First-principles data

HSE06 hybrid DFT predicts that the (100) tetragonal EuAu<sub>2</sub>Ge<sub>2</sub> surface in I4/mmm, No. 139 (slab thickness = 8.8 Å) (remark: doubtful) has a density of states within about 0.2 eV of the Fermi level of 0.325 states/eV per atom.
DFT-LDA gives orthorhombic HfTi<sub>2</sub>SiO<sub>8</sub> in Imm2, No. 44 (remark: doubtful: it includes the strain energy of another functional's geometry) a formation energy of -3.34 eV per atom.